| formula | symmetry | system | observed | method | formation energy [eV per atom] |
|---|---|---|---|---|---|
| V2CuO5 | P-1 | - | - | r2SCAN+U | -2.05 |
| orthorhombic arsenic(V) oxide | - | - | formation enthalpy -221.1 kcal/mol (298 K) | r2SCAN | -1.21 |
| SnAl2CdN4 | Pc | - | - | r2SCAN+rVV10 | -0.79 |
| Bi2Mn3S2 | I213 | - | - | r2SCAN | -0.44 |
| Al4Ga3SbAs6 | R3 | - | - | HSE06 | -0.50 |
| palladium(II) selenide (PdSe) | P42/m | - | - | r2SCAN | -0.39 |
| Hf4AsN4Te | P63/mmc | - | - | r2SCAN | -1.60 |
| K2SrCu2Ge2Se6 | C2 | - | - | r2SCAN | -0.91 |
| Al7Ru5Mo | P4/nmm | - | - | r2SCAN | -0.66 |
| Mo3GaSe3 | P-3 | - | - | r2SCAN | -0.44 |
| Al2Cr2V2O9 | P-3c1 | - | - | HSE06 | -2.73 |
| Pb2K2Si2O7 | P-3m1 | - | - | r2SCAN | -2.33 |
| IrY2O6 | P42/mnm | - | - | r2SCAN | -2.43 |
| Nb2CTeSe | P3m1 | no spin | - | r2SCAN+rVV10 | -0.76 |
| Fe12Na12Te7SeO48 | R-3 | - | - | r2SCAN+rVV10 | -1.59 |
| LaZr3N4 | Pm-3m | - | - | r2SCAN | -1.58 |
| TcMoTi | Cmmm | - | - | r2SCAN | -0.36 |
| W3Mg2Rb2O12 | P213 | - | - | r2SCAN | -2.54 |
| monoclinic Cu2SiS3 | - | - | - | r2SCAN | -0.54 |
| Cs5Cd4As2Te2I3 | Pmmm | - | - | r2SCAN+rVV10 | -1.07 |
| LaBa2O3 | Immm | - | - | r2SCAN+rVV10 | -2.94 |
| MnMg6O8 | Fm-3m | - | - | r2SCAN+U | -2.85 |
| β-BiKSe2 | - | - | - | r2SCAN+rVV10 | -0.93 |
| Sn6Zn4MnMgSb3As9 | P1 | - | - | r2SCAN+rVV10 | -0.20 |
| magnesium oxalate (MgC2O4) | P21/c | - | MgC2O4 (phase not stated): formation enthalpy -1269 kJ/mol (298 K) | r2SCAN | -1.78 |
| europium(II) metaborate (EuB2O4) | Pccn | - | - | HSE06 | -2.77 |
| Mg4CoV3P16O48 | P1 | - | - | r2SCAN+U | -2.54 |
| Cs5Ge3 | P1 | - | - | r2SCAN | -0.21 |
| NbSCl | P63mc | - | - | HSE06+D3 | -1.39 |
| Hf2SbN2 | Fddd | - | - | r2SCAN | -1.44 |
| RhPrS3 | Cmcm | - | - | r2SCAN | -1.45 |
| rhodium metal (Rh) | Fm-3m | - | - | r2SCAN | 0.00 |